Calculated properties

Within HSE06 ΔSCF, the mean line of the regular O atoms inside the amorphous InGa3Zn2O8 in a stack of HfO2 on InGa3Zn2O8 (both amorphous) (remark: one small model of the interface) is found to have an O 1s BE vs. amorphous InGa3Zn2O8 VBM (calibrated to one measured line) of 528.02 eV. A Ga atom (bonded to 5 O; 3.43 Å from the defect) at interstitial H (charge +1; as a hydroxyl; nearest metals In at 2.7 Å, In at 2.8 Å, In at 2.8 Å, In at 3.0 Å and In at 3.0 Å) in amorphous ternary oxide containing indium and gallium in a mole ratio of 3 to 1 was studied in HSE06 on r2SCAN geometries (remark: such values missed their lab check; a learned potential made the glass; includes a lasting rearrangement of the glass; the sign means little, as η is near 1), where its ⁷¹Ga quadrupolar coupling constant C_Q equals -16.3 MHz. The 12 non-hydroxyl O atoms (those within 4 Å of the defect) at interstitial H (charge +1; as a hydroxyl; nearest metals In at 2.6 Å, Ga at 2.8 Å, In at 2.8 Å, Ga at 3.0 Å and Ga at 3.0 Å) in amorphous In-Ga oxide (In:Ga = 1:1) was studied in r2SCAN (remark: not checked against measurements; a learned potential made the glass; without the cell's charged background, about 0.2 eV higher per unit of positive charge), where its initial-state contribution to the mean oxygen 1s binding-energy shift from the same atoms in the absence of the defect equals 0.21 eV. A surface O atom (bonded to 3 Al; accepting an H bond from O; 2.9 Å below the adsorbate-free surface's top heavy atom) beside reacted SiCl2 (turned into Cl2HOSi (with OH from the slab, on Al)) on OH-terminated amorphous Al2O3 (7.2 OH nm⁻²) (adsorbed at a surface density of 0.90 × 10¹⁴ per cm²) was studied in r2SCAN ΔSCF on r2SCAN+rVV10 geometries (remark: its lab check passed, but had no case like this; one small patch, and a learned potential made the glass; the surface is metastable, as it has a lower form; other products may be lower), where its O 1s BE (vs. E_vac of the adsorbate-free surface, one-point calibration to experiment) equals 535.82 eV, its binding energy offset of the oxygen 1s photoemission peak from the substrate's own peak equals -0.21 eV, its O 1s initial-state shift vs. the substrate line equals -0.14 eV and its O 1s final-state shift vs. the substrate line equals -0.07 eV. Within r2SCAN+rVV10, wz-AlN with a cation-site In concentration of 8.33% (fully relaxed Al44In4N48 supercell, one special quasi-random structure) is found to have an ECN of Al of 4.0, a d_mean(Al), bond length of 1.895 Å, an ECN of In of 4.0, a d_mean(In), bond length of 2.106 Å, an ECN of N of 3.9 and a d_mean(N), bond length of 1.903 Å. the isolated neutral Cu–Pb diatomic system (sign convention: + for a positive Pb end, state: lowest found) was studied in scalar-relativistic r2SCAN, where its dipole at 0.35 Å internuclear separation equals -2.43 D, its dipole at 0.4 Å internuclear separation equals -1.92 D, its dipole at 0.45 Å internuclear separation equals -4.34 D, its dipole at 0.5 Å internuclear separation equals -4.61 D, its dipole at 0.6 Å internuclear separation equals -3.12 D and its dipole at 0.7 Å internuclear separation equals -1.82 D. Co(CO)3(NO) adsorbed on a-Si3N4 with 4.3 NH2/nm² and 4.3 NH/nm² (1.16 nm² supercell) was studied in transition-state theory on r2SCAN+rVV10 (remark: not checked against measurements; one patch of a glass that a learned potential made; the reference surface relaxed to a lower form; the slab has a lower form), where its Arrhenius parameter Ea of molecular desorption at 250 °C equals 0.43 eV, its log10 A (s⁻¹), molecular desorption, 250 °C equals 16.8, its log10 k_des (k_des in s⁻¹) for desorption of the intact molecule at 150 °C equals 11.7 and its log10 k_des (k_des in s⁻¹) for desorption of the intact molecule at 250 °C equals 12.7. adsorbed HCO on Ru(0001) with preadsorbed CO at 9.8 per nm² (surface cell area 1.02 nm²) was studied in rev-vdW-DF2 (remark: this method missed its lab check on clean surfaces; an adsorbed state may be short-lived), where its coverage-induced change in adsorption energy from the clean surface (positive if weaker) equals 0.17 eV. YPtAs [P63/mmc] (at the r2SCAN equilibrium geometry) was studied in r2SCAN, where its a-axis ρ₀λ figure of merit in the constant-mean-free-path approximation equals 41.9 ×10⁻¹⁶ Ω m², its ρλ along the c axis at constant λ equals 20.4 ×10⁻¹⁶ Ω m² and its constant-mean-free-path ρλ (harmonic mean over the three principal axes) equals 31.0 ×10⁻¹⁶ Ω m². NMe3 adsorbed on TiN(111), with a full layer of O in the places of the next N (molecularly adsorbed at 1.08 per nm²) was studied in rev-vdW-DF2 (remark: not checked against measurements; an idealized termination; a bond of the surface opens), where its adsorption energy (negative if bound) equals -1.05 eV. wurtzite AlN with Ca on 8.33% of the cation sites and Zr on 8.33% of the cation sites ((0001) film at +3% biaxial strain, one quasi-random Al40Ca4Zr4N48 cell) was studied in r2SCAN (remark: the same calculation in r2SCAN+rVV10 missed its lab check), where its ε∞,⊥ equals 4.73 and its high-frequency dielectric constant parallel to the c axis equals 4.93. the reaction Mo(acac)* + H* → Mo* + Hacac* on Mo(321) (Hacac: acetylacetone (enol), acac: acetylacetonate) was studied in optB88-vdW//rev-vdW-DF2 (remark: this method puts whole depositions too far uphill), where its ΔE of reaction with adsorbates at infinite separation equals 1.21 eV.